Computed values

With PBEsol, we obtain for ordered Hf0.5Zr0.5Ni2B2 (Cmmm, no. 65) a ΔEf of -0.7 eV/atom. With r²SCAN, we obtain for rubidium hexafluororuthenate(V) (R-3m, no. 166) a ΔEf of -2.4 eV/atom. With r²SCAN, we obtain for W5Ag (Cmmm, no. 65) a ΔEf of 0.5 eV/atom. With PBEsol, we obtain for ordered Hf0.5Zr1.5Ag (P4mm, no. 99) a ΔEf of -0.1 eV/atom.